Calculated properties

Q: What does LDA give for Pd3Pt3SiBi2 (P-62m)?
A: The modulus of rigidity (G) is 10 GPa and the elastic modulus is 30 GPa.

Q: What does r2SCAN+rVV10 give for VO(AsO4) (Cc)?
A: The modulus of rigidity (G) is 42 GPa and the elastic modulus is 102 GPa.

Q: What does r2SCAN+rVV10 give for La32BTe23 (I-4)?
A: The modulus of rigidity (G) is 31 GPa and the elastic modulus is 81 GPa.

Q: What does r2SCAN+rVV10 give for cotunnite-type tin dichloride?
A: The modulus of rigidity (G) is 10 GPa and the elastic modulus is 25 GPa.

Task: estimate the r2SCAN+U+rVV10 result for Mn23O42(AsO4)2 (R-3).
Answer: modulus of rigidity (G) 35 GPa and elastic modulus 87 GPa

Q: What does LDA give for Ni5AlP (P4/mmm)?
A: The modulus of rigidity (G) is 109 GPa and the elastic modulus is 282 GPa.

Task: estimate the r2SCAN+rVV10 result for KLaCo3Ge3 (P4/nmm).
Answer: modulus of rigidity (G) 31 GPa and elastic modulus 77 GPa

Q: What does r2SCAN+U give for Ba4Mn3Cr(SO4)8 (C2)?
A: The modulus of rigidity (G) is 25 GPa and the elastic modulus is 59 GPa.

Q: What does r2SCAN give for Ni24OsSi7 (Pm-3m)?
A: The modulus of rigidity (G) is 112 GPa and the elastic modulus is 291 GPa.

Task: estimate the PBEsol result for ScRhZrRuTe2 (R3m).
Answer: modulus of rigidity (G) 59 GPa and elastic modulus 156 GPa

Q: What does r2SCAN give for FeCo4Al3 (P4/mmm)?
A: The modulus of rigidity (G) is 128 GPa and the elastic modulus is 315 GPa.

Q: What does r2SCAN give for AgCu4ZnO8 (Cm)?
A: The modulus of rigidity (G) is 55 GPa and the elastic modulus is 148 GPa.

Task: estimate the r2SCAN+rVV10 result for ZnSbO3Cl (R-3).
Answer: modulus of rigidity (G) 12 GPa and elastic modulus 32 GPa

Q: What does r2SCAN give for Ni3CoO6 (P-1)?
A: The modulus of rigidity (G) is 100 GPa and the elastic modulus is 262 GPa.

Q: What does r2SCAN+U give for LiAlV4O8 (I-4)?
A: The modulus of rigidity (G) is 80 GPa and the elastic modulus is 207 GPa.

Task: estimate the r2SCAN+rVV10 result for Hf16Ta4TlC16Sb8 (P-3m1).
Answer: modulus of rigidity (G) 42 GPa and elastic modulus 106 GPa